Crystal, Symmetry, Case, Theory, Calculated smallest valence-to-conduction band gap at the same k-point [eV]
YAlO3, P3m1, +1% biaxial strain in the (0001) plane, HSE06@PBE, 4.702